Computed values

Pr2NiSb2 (space group I-42d) | r²SCAN+rVV10 | average volume per atom 27 Å³/atom
Ni2Ga2Ge (space group P3m1), (11-20) surface | RPBE | RPBE-calculated carbon adsorption energy ΔE_C* 3.58 eV | ΔE_CH₃* (RPBE) 0.99 eV | RPBE adsorption energy difference ΔE_C − ΔE_CH₃ 2.59 eV
Pm30MgN30S (space group R-3) | r2SCAN | average volume per atom 17 Å³/atom
Ba24Zr2TaMoO32 (space group P4/mmm) | r2SCAN (remark: the magnetic order is undecided) | max. atomic moment 1.69 μB | saturation magnetic polarisation Js 0.03 T | magnetic energy difference ΔE = E_other − EFM (lowest-energy other order) 0.0 meV per magnetic atom
Li₃Ca₈Co₅Si₈O₃₂ (space group P1̄, triclinic) | r2SCAN | crystal density 3.42 g/cc | cohesive energy 5.84 eV/atom | total DOS at the Fermi energy 0.191 per eV per atom
DyICl₂ (space group C2/m, monoclinic) | r²SCAN+rVV10 | E_form -2.3 eV/atom
potassium tetrasilicate (K₂Si₄O₉) (space group R3m, rhombohedral) | a learned potential, on slabs that it relaxed and DFT didn't | average surface energy of the equilibrium crystal shape from slabs relaxed with a machine-learned potential rather than DFT 0.33 J/m^2 | Wulff area fraction of the main facet family from slabs relaxed with a machine-learning potential but not with DFT 90 % | equilibrium crystal shape (ECS) flatness (slabs relaxed by ML potential, not DFT) 1 | Wulff shape elongation (MLIP-relaxed slabs, no DFT relaxation) 5.1 | equilibrium morphology sphericity (slabs optimised by ML potential, not by DFT) 0.69
(0001) SrPbS₂ surface (space group R3̄m, rhombohedral) | r²SCAN+rVV10 | E_surf 0.5 J/m^2
Sr₂ScAsO₆ (space group Fm3̄m, cubic) | r2SCAN | E_form -2.9 eV/atom
TlSr₂NbO₆ (space group P2₁/c, monoclinic) | r2SCAN | calculated direct gap Eg^dir 2.87 eV
(101̄) Sc₄V₆C₉ surface (space group P2/m, monoclinic) | r2SCAN | E_surf 1.9 J/m^2
Rb₂CaHfO₄ (space group Pbcm, orthorhombic) | r²SCAN+rVV10 | calculated energy band gap 4.5 eV